First-principles data

Formula	System	Functional	Remark	Result
one Si atom on free-standing monolayer 1H-WS2 lacking two S atoms, one from each face and as near each other as possible	transition-state structure for through-plane transport	r²SCAN+rVV10	bonds of the sheet break open	highest harmonic normal-mode frequency of the guest with all host atoms fixed 525 cm^-1; harmonic wavenumber ν̃ of the 2nd highest guest mode (rigid membrane) 524 cm^-1; 3rd-highest guest vibrational wavenumber in the frozen-sheet harmonic approximation, imaginary as negative -333 cm^-1
one S atom on free-standing graphene with a 21.8° tilt boundary of pentagons and heptagons	where it lands	r²SCAN+rVV10	-	highest harmonic normal-mode frequency of the guest with all host atoms fixed 357 cm^-1; harmonic wavenumber ν̃ of the 2nd highest guest mode (rigid membrane) 197 cm^-1; fixed-sheet ν̃_harm of the 3rd highest guest mode 189 cm^-1
one Br atom + pristine 1L-WSe2 (1H phase, no substrate)	where it comes down on the surface	r²SCAN+rVV10	within the noise	highest harmonic normal-mode frequency of the guest with all host atoms fixed 98 cm^-1; harmonic wavenumber ν̃ of the 2nd highest guest mode (rigid membrane) 11 cm^-1; 3rd-highest guest vibrational wavenumber in the frozen-sheet harmonic approximation, imaginary as negative -11 cm^-1
one S atom on free-standing monolayer h-BN, four-atom hole around one B (that B and its three neighbours removed)	transition-state structure for through-plane transport	r²SCAN+rVV10	bonds of the sheet break open	highest harmonic normal-mode frequency of the guest with all host atoms fixed 572 cm^-1; harmonic wavenumber ν̃ of the 2nd highest guest mode (rigid membrane) 472 cm^-1
one P atom on free-standing monolayer 1H-WSe2 lacking two Se atoms, one from each face and as near each other as possible	transition-state structure for through-plane transport	r²SCAN+rVV10	bonds of the sheet break open	highest harmonic normal-mode frequency of the guest with all host atoms fixed 488 cm^-1; harmonic wavenumber ν̃ of the 2nd highest guest mode (rigid membrane) 451 cm^-1; 3rd-highest guest vibrational wavenumber in the frozen-sheet harmonic approximation, imaginary as negative -228 cm^-1
one F atom on free-standing h-BN monolayer with a V4 pore (one N plus three neighbours removed) whose 6 rim atoms each bond one H	where it comes down on the surface	r²SCAN+rVV10	-	highest harmonic normal-mode frequency of the guest with all host atoms fixed 584 cm^-1; harmonic wavenumber ν̃ of the 2nd highest guest mode (rigid membrane) 270 cm^-1; fixed-sheet ν̃_harm of the 3rd highest guest mode 240 cm^-1
one Br atom on free-standing monolayer 1H-WS2 lacking two S atoms, one from each face and as near each other as possible	where it comes down on the surface	r²SCAN+rVV10	-	highest harmonic normal-mode frequency of the guest with all host atoms fixed 181 cm^-1; harmonic wavenumber ν̃ of the 2nd highest guest mode (rigid membrane) 175 cm^-1; fixed-sheet ν̃_harm of the 3rd highest guest mode 175 cm^-1
one B atom on free-standing monolayer 1H-WSe2 with two Se vacancies, one in each face and as close as they can be	where it lands	r²SCAN+rVV10	-	highest harmonic normal-mode frequency of the guest with all host atoms fixed 740 cm^-1; harmonic wavenumber ν̃ of the 2nd highest guest mode (rigid membrane) 506 cm^-1; fixed-sheet ν̃_harm of the 3rd highest guest mode 468 cm^-1
isolated Br atom on unsupported graphene containing an SW(55-77) defect	transition-state structure for through-plane transport	r²SCAN+rVV10	bonds of the sheet break open; within the noise	fixed-sheet ν̃_harm of the 3rd highest guest mode 22 cm^-1
one N2 molecule on unsupported graphene containing a single-hexagon pore of six vacant sites	transition-state structure for through-plane transport	r²SCAN+rVV10	a lower path may be missing; the gas bonds to the opening on its way, and may stay there; the molecule can also react with the sheet; within the noise	guest harmonic frequency ω (4th highest mode, fixed sheet) 98 cm^-1; guest harmonic frequency ω (5th highest mode, fixed sheet) 86 cm^-1